DFT results

crystal, symmetry, system, method, remark, result
CoNiCu, Imm2, -, optB88-vdW, -, electronic DOS in a window of about ±0.2 eV centered on the Fermi energy 1.192 states/eV per atom; mean Fermi velocity ⟨vF⟩ 2.305 10⁵ m/s; spin polarisation near the Fermi level -74.03 %; highest spin moment of any atom 1.560 μ_B
tetragonal SiS2, I-42d, "(110) slab, 13.3-Å-thick slab", PBE, -, E_vac − E_CBM 4.29 eV
TiWCr2C2, P4mm, -, PBEsol, -, incompressibility 291 GPa
SnSb2Te4, R-3m, "neutral Te vacancy (3-fold site), 28-atom cell, from the pure elements", LDA, doubtful: it includes the strain energy of another functional's geometry, formation energy E_f 1.74 eV
WCrGe2Si2, Amm2, "(010) surface, 9.1 Å film", PBE, doubtful, workfunction 4.35 eV
Ti4C3N, Pm-3m, "neutral antisite N on the C sublattice (NC), 32-atom cell, μi = μi(pure element)", PBE, doubtful: it includes the strain energy of another functional's geometry, formation energy E_f -1.95 eV
PdPtS2, P2/m, "(100) slab, 21.4-Å-thick slab", SCAN, doubtful: it includes the strain energy of another functional's geometry, specific surface energy 0.73 J m⁻²
α-Rh2O3, -, "(0001) slab, 7.0-Å-thick slab", r2SCAN, -, VBM depth below vacuum 5.06 eV
Y3TaO7, Cmcm, -, HSE06@PBE, -, calculated band-gap energy 5.38 eV
BaCu2As2, I4/mmm, "Pd replacing Cu (PdCu), 1 of 10 replaced", LDA, doubtful: it includes the strain energy of another functional's geometry, substitution energy E_sub -0.55 eV
Rh2Ni3Al10, P4/mmm, "neutral Al-site vacancy (VAl) (next to 6 Al and 4 Ni), supercell size: 30 atoms", PBEsol, -, mean outward displacement of first-shell atoms from the defect site -0.025 angstrom; maximum displacement of a host atom from its unrelaxed position 0.280 angstrom
Cs2TaCl6, Fm-3m, "Bi substituting for Ta, 1 in 4", PBE, "doubtful: the average over energy may be far from the value at the Fermi level itself, and can even change the other way", electronic DOS in a window of about ±0.4 eV centered on the Fermi energy 0.327 states/eV per atom
TlBiSeTe, R3m, -, PET-OMat-S (machine-learned potential), -, mean atomic volume 33.7 Å3/atom
ScAl2InN4, Cmmm, -, optB88-vdW, doubtful, hole effective mass (harmonic mean over directions) 0.532 m_0
hexagonal CaLi2, -, "(10-10) slab, 15.9-Å-thick slab", PBEsol, -, specific surface energy 0.55 J m⁻²
TiSi, Cmmm, "neutral antisite Si on the Ti sublattice (SiTi), Ti-rich case, periodic cell with 32 atoms", PBE, doubtful: it includes the strain energy of another functional's geometry, formation energy E_f 2.35 eV